Calculated properties

amorphous InGaZnO4 (cooled at 3 K/ps), O atom (neighbours Zn at 1.95 Å (which has 4 O), In at 2.01 Å (4 O), In at 2.09 Å (5 O)), defect-free, quenched sample 2, 1 eV broadening, energy scale calibrated to ZnO's measured peak by r²SCAN with half a core hole (remark: such values missed their lab check; a learned potential made the glass) -> rising-edge energy at 0.25 Mb in the O K-edge absorption spectrum 531.06 eV, center of gravity of the O K-edge absorption from 528 to 548 eV 538.33 eV, O K-edge NEXAFS peak position (1st of 3) 532.9 eV, O K-edge absorption peak energy (2nd of 3 peaks) 535.3 eV, energy of the 3rd of 3 peaks in the O K-edge XAS spectrum 539.0 eV